Computed values

[Au(C3H2O4)(OH)]²⁻ anion in water, linear, singlet, ligand bound by 1 carboxyl O; ligand, in any protonation state: malonate
functional: B3LYP-D4/C-PCM with 12 explicit outer waters
mean coordination bond length ⟨Au–O(carboxyl)⟩: 2.050 Å
d_avg(Au–OH): 2.023 Å
total number of HBs donated to the outer solvating waters: 0.00
H-bond count with outer waters (solute as acceptor): 10